Calculated properties

- θ-Al₂O₃ (space group C2/m), Si-Si pair (Si_Al–Si_Al), charge -1, spin 1/2, on the Al site with 4 O at a mean 1.77 Å and the Al site with 6 O at a mean 1.93 Å, about Cs symmetry, nucleus: Si with 3 O at 1.62 to 1.66 Å and 1 Si at 2.23 Å, part of the defect, 2.23 Å from the atom with the most spin: PBEsol on HSE06 geometries (remark: this charge is never the stable one) spin density integrated over the atom's Voronoi cell 0.061 electrons
- α-cristobalite SiO₂(101) with 4.9 Q3 silanols (single Si-OH) per nm², reaction O-Ge(OMe)3* + Sb(SiMe3)3 → O-Ge(OMe)2(Sb(SiMe3)2)* + SiMe3(OMe) (ligand swap with a co-reactant; following O-H* + Ge(OMe)4 → O-Ge(OMe)3* + MeOH; the grafted Ge is bonded to one O of the surface), 1.63 nm² cell: HSE06-D3(BJ)//r²SCAN+rVV10 (remark: not checked against measurements) barrier height referenced to the adsorbed state 0.91 eV, ETS relative to separated reactants 0.01 eV, energy barrier of the reverse surface reaction, from adsorbed products 1.85 eV, energetic span δE, max(Ej − Ei) with state j after state i, desorption included 0.91 eV
- monoclinic HfO₂ (space group P2₁/c), W-vacancy pair (W_Hf–Va_O), charge +2, spin 1, on the O site with 3 Hf at a mean 2.08 Å, about C1 symmetry, nucleus: O with 1 W at 2.17 Å and 3 Hf at 2.17 to 2.23 Å, 2.17 Å from the atom with the most spin: HSE06 isotropic ¹⁷O HFCC -4.16 MHz, ¹⁷O dipolar hyperfine coupling T (A∥ = a_iso + 2T) -2.02 MHz, e²qQ/h for ¹⁷O -1.22 MHz, η 0.80, spin density integrated over the atom's Voronoi cell 0.049 electrons, PAW-sphere s spin population of the atom 0.001 electrons
- β-Si₃N₄(0001) with 6.0 × 10¹⁴ F/cm² and 6.0 × 10¹⁴ NH/cm², etch step (*N)SiF3 + HF(g) + HF(g) → *NH + HF(g) + SiF4(g) (HF breaking the last Si-N back bond, with a second HF as the proton's relay; once the site has reacted with 2 HF), 1.50 nm² cell: HSE06-D3(BJ)//r²SCAN+rVV10 with a ωB97M-V cluster correction (remark: not checked against measurements) pre-reaction coadsorption energy of the two molecules (negative values indicate binding) -0.77 eV, energy of reaction for infinitely separated reactants and products -0.75 eV, reaction energy from separated reactants to adsorbed products -1.36 eV, product desorption energy (total for both gas molecules) 0.61 eV
- HfZrO4 (space group Pc), Mg on Hf's site next to a vacancy of O, on the O site with 2 Hf + 1 Zr neighbours at a mean 2.11 Å, net spin 0 μB at charge +2 and 1 μB at charge +1: HISS (remark: a lower electronic state was found; one charge is never the lowest (negative U); such values missed their lab check) vertical photoluminescence energy for electron capture at charge +2 0.21 eV
- 4H-SiC(0001) slab with one H adsorbed on every first-layer Si atom, band of the antisymmetric C-H stretch of CH3 bonded to N (the 3rd highest in wavenumber of 3 such; 6 modes per cell) at the reacting site after the step Si-H* + Hf(NMe2)4 → Si-Hf(NMe2)3* + HNMe2, 1.0 nm² cell: rev-vdW-DF2 (remark: not checked against measurements; the product may have lower forms) IIR per cell (E ⊥ surface) 120 km/mol
- Ru (space group P6₃/mmc), random distribution of Ti on the Ru sublattice, 3.1 per 100 lattice sites: PBEsol root-mean-square displacement of atoms from their ideal lattice positions 0.02 Å, maximum principal strain relative to the perfect crystal at equal volume, in any cell, ±2 percentage points 0.1 %
- bixbyite In₂O₃ (space group Ia-3), C-Zn pair (C_O–Zn_In), charge +3, on the In site with 6 O at 2.13 to 2.23 Å: r²SCAN (remark: such values missed their lab check) initial-state ΔBE(O 1s) vs. defect-free crystal (single atom at r = 2.2 Å from defect center) 2.79 eV, initial-state ΔEB(O 1s) w.r.t. perfect crystal (avg. of 2 atoms at r = 2.3 Å from defect center, lower-valued of 2 site types at this r) 1.42 eV, initial-state O 1s core-level shift (CLS, binding-energy scale) from pristine bulk for one atom in the shell 2.3 Å from the defect center, higher in value of the shell's 2 site classes 2.72 eV, initial-state ΔBE(O 1s) vs. defect-free crystal (single atom at r = 2.9 Å from defect center) 0.83 eV, initial-state O 1s BE shift vs. pristine bulk (one atom at 3.3 Å from the defect center, lower-valued of 2 distinct environments there) 1.24 eV, initial-state O 1s core-level shift (CLS, binding-energy scale) from pristine bulk for one atom in the shell 3.3 Å from the defect center, higher in value of the shell's 2 site classes 1.38 eV
- In dangling bond on an In atom backed by two As and two O, near the interface of Al₂O₃ with In-terminated InAs(001), 1.0 Å into the InAs from interface 1, the upper cation-terminated (001) face of InAs against Al2O3, total charge +1, reaction: In-H + H on an anion → bare In + H2: HSE06 (remark: one path at one site in one model; may include a change elsewhere in the stack; the reactants have a lower arrangement; not checked against measurements) barrier for the forward reaction 0.03 eV, reaction energy (negative = exothermic) -0.99 eV
- β-Ga₂O₃ (space group C2/m), Be-Ge pair (Be_Ga–Ge_Ga), charge +1, spin 1/2, on the Ga site with 4 O at a mean 1.84 Å and the Ga site with 4 O at a mean 1.84 Å, about C1 symmetry, nucleus: Ga with 4 O at 1.84 to 1.87 Å, 3.35 Å from the atom with the most spin: HSE06 (remark: the isotropic part lacks core polarization) gallium-69 hyperfine parameter along the principal axis of weakest coupling -3.07 MHz, middle principal value of A(⁶⁹Ga) by magnitude -4.15 MHz, largest-magnitude principal value of the ⁶⁹Ga hyperfine tensor -4.41 MHz
- bilayer of BiTeBr (Te-Bi-Br from the bottom) on BiTeBr (Br-Bi-Te from the bottom) with its upper layer shifted 1/6 of the cell's long diagonal from AcB BcA stacking, sites lettered from the bottom, anions in capitals, AcB CaB is at 1/3: r²SCAN+rVV10 (remark: not checked against measurements) energy relative to AcB CaB stacking 67.27 meV per unit cell, interlayer separation measured between the facing planes of atoms 3.787 Å, electrostatic potential difference (vacuum above minus vacuum below) -4.2 mV
- P-4m2 GaAlAs₂ with 3.4×10²⁰ O atoms/cm³ occupying 1.56% of the As positions, ordered alloy, periodic array of neutral dopants, at the undoped r2SCAN lattice, site symmetry mm2, no spin-orbit coupling: TASK on r²SCAN geometries (remark: not checked against measurements; another form is close in energy, and other methods may prefer it) total moment μ_tot per dopant 1 μ_B, local magnetic moment of O 0.03 μ_B, magnetic moment on the nearest neighbors of O 0.34 μ_B